First-principles data

| formula | space group | theory | result |
|---|---|---|---|
| Pd₂CeGe₂ | I4/mmm, tetragonal | r²SCAN | rms atomic displacement of cerium per Cartesian direction at 0 K 0.036 angstrom; rms atomic displacement of palladium per Cartesian direction at 0 K 0.043 angstrom; rms atomic displacement of germanium per Cartesian direction at 0 K 0.043 angstrom |
| AgLuSe₂ | P2₁2₁2₁, orthorhombic | r²SCAN | rms atomic displacement of silver per Cartesian direction at 0 K 0.055 angstrom; rms atomic displacement of lutetium per Cartesian direction at 0 K 0.036 angstrom; rms atomic displacement of selenium per Cartesian direction at 0 K 0.043 angstrom |
| Mg3MnTe4 | P-4m2 | r²SCAN+rVV10 | rms atomic displacement of magnesium per Cartesian direction at 0 K 0.064 angstrom; rms atomic displacement of manganese per Cartesian direction at 0 K 0.054 angstrom; rms atomic displacement of tellurium per Cartesian direction at 0 K 0.045 angstrom |
| ordered Hg₀.₂₅Cd₀.₇₅S | Pmn2₁, orthorhombic | r²SCAN+rVV10 | rms atomic displacement of mercury per Cartesian direction at 0 K 0.047 angstrom; rms atomic displacement of cadmium per Cartesian direction at 0 K 0.048 angstrom; rms atomic displacement of sulfur per Cartesian direction at 0 K 0.054 angstrom |